[HSE] Mo4Rh5Zn (P4/mmm), (101) surface, 8.1 Å film: calculated bandgap energy = 0.00 eV
[r²SCAN] CrMo3Fe16Rh4 (No. 215) (remark: doubtful): calculated bandgap energy = 0.00 eV
[HSE] AuSn2 (No. 15), (0 0 1) face, 6.4 Å slab: calculated bandgap energy = 0.00 eV; vs observed: bulk AuSn2 (Pbca): band gap = 0 eV (a metal, no gap)
[GGA-PBEsol] Pt (platinum) (No. 194), (10-11) face, 8.6 Å slab: calculated bandgap energy = 0.00 eV; vs observed: bulk Pt (phase not stated): band gap = 0 eV (a metal, no gap)